DFT results

Q: What does DFT-LDA give for tetragonal InSc2YN4(100) (I-4m2, no. 119) (d_slab = 11.5 Å) (remark: doubtful: it includes the strain energy of another functional's geometry)?
A: The specific surface energy is 1.28 J m-2.

Q: What does DFT (PBE) give for orthorhombic ordered Mg0.5Cd0.5Se(100) (Pmn21, no. 31) (d_slab = 8.5 Å) (remark: doubtful: it includes the strain energy of another functional's geometry)?
A: The specific surface energy is 0.35 J m-2.

Task: estimate the DFT (PBEsol) result for wurtzite InP(10-10) (P63mc, no. 186) (d_slab = 14.6 Å) (remark: doubtful: it includes the strain energy of another functional's geometry).
Answer: specific surface energy 0.59 J m-2
In the lab, InP (F-43m) shows a surface energy of 0.86 J/m² (single crystal, (110) face, indentation bend fracture).

Q: What does r2SCAN meta-GGA give for orthorhombic NiPdGe2(100) (Pmn21, no. 31) (d_slab = 7.0 Å)?
A: The specific surface energy is 1.35 J m-2.